{"compound": "amorphous InGaZnO4", "system": "O atom (bonded to 3 In and 1 Zn; 3.75 Å from the defect) at interstitial H (charge +1; as a hydroxyl; nearest metals In at 2.5 Å, Ga at 2.6 Å, Ga at 2.7 Å, Zn at 2.7 Å and In at 3.0 Å)", "method": "LAK on r2SCAN geometries", "remark": "such values missed their lab check; a learned potential made the glass", "NQCC C_Q for ¹⁷O [MHz]": 1.89}